Simulation summary

## SnTe₄Zn₂ (I-4)
DFT-PBEsol results
E_form: -0.25 eV per atom

## CuInSb (F-43m)
PET-OMat-S (machine-learned potential) results
lowest q = 0 optical phonon frequency ν_opt (minus sign if imaginary): 91.10 1/cm

## SSe₃Te₂Y₄ (C2)
SevenNet-l3i5 (machine-learned potential) results
K_0: 37 GPa

## BiCa₂O₆Sb (R-3)
MACE-MPA-0 (machine-learned potential) results
single-crystal elastic constant C44: 55.50 GPa
Hill-averaged Poisson ratio: 0.294
longitudinal wave velocity of the polycrystalline aggregate: 5.813 km/s
S-wave velocity of the polycrystalline material: 3.139 km/s
Debye temperature (elastic): 427.7 K

## ZnScAlSe3Te (P1)
PET-OMAD-S (machine-learned potential) results
E_form: -0.85 eV per atom

## As₂F₂O₆Zr (P-3m1), at p = 2 GPa
HSE06+D3 results
cell volume per atom: 13.8 Å3/atom

## CaINaTe (R3m)
SCAN results
theoretical direct band gap: 3.221 eV

## Co₅Mo (Cmmm)
PBEsol+SOC results
magnetic moment: 0.67 μB/atom

## Ca₂Ga₃Ru (R-3m)
r2SCAN+SOC results
cell volume per atom: 18.9 Å3/atom

## Al₅Ru (P4/mmm)
DFT-HSE06 results
remark: doubtful: it includes the strain energy of another functional's geometry
E_form: -0.29 eV per atom

## Ag₄Pd₄Pt (I4/mmm), -1% [001] uniaxial strain
EAM (force field) results
lowest q = 0 optical phonon frequency ν_opt (minus sign if imaginary): 89.62 1/cm

## Al₄As₂NP (P-42m)
DFT-HSE06 results
E_form: -0.63 eV per atom

## ClCsF₂ (C2/m)
DFT (LDA) results
theoretical direct band gap: 3.634 eV

## Ge₃PbSi (Imm2), +1.5% [010] uniaxial strain
r2SCAN+SOC results
density of states N(E) averaged over approximately E_F ± 0.2 eV: 0.068 states/eV per atom

## S₄SnTi (P3m1), biaxial ε_∥ = -3%, (0001) plane
PET-OMat-S+D3(BJ) (machine-learned potential) results
cell volume per atom: 19.9 Å3/atom

## CdHfN₂ (R-3m)
PET-OMat-S (machine-learned potential) results
E_form: -0.77 eV per atom

## Ba₃O₇Sn₂ (Cmmm), biaxial ε_∥ = +2%, (001) plane
DFT-HSE06 results
theoretical direct band gap: 3.431 eV

## Sr2Pd (I4/mcm)
HISS results
density of states N(E) averaged over approximately E_F ± 0.2 eV: 0.369 states/eV per atom

## AuGe₄Ni₄PdRh₂ (I4mm)
DFT-PBEsol results
E_form: -0.40 eV per atom

## Br₃Cu (C2/m)
r2SCAN+D3(BJ) results
mean bond length between the Br site and its 2 nearest neighbours: 2.498 Å

## Cd₃HgSeTe₃ (R3m)
DFT (LDA) results
cell volume per atom: 31.8 Å3/atom

## Al₂InP₃ (Immm)
DFT-PBEsol results
density of states N(E) averaged over approximately E_F ± 0.2 eV: 0.431 states/eV per atom

## Ge₂Si₂TaW (Cmmm)
DFT-PBEsol results
remark: without LO-TO splitting
highest phonon wavenumber at q = 0 (without LO–TO splitting): 372 1/cm

## HfSeTe (P3m1), at p = 6 GPa
rVV10 results
lowest q = 0 optical phonon frequency ν_opt (minus sign if imaginary): 29.04 1/cm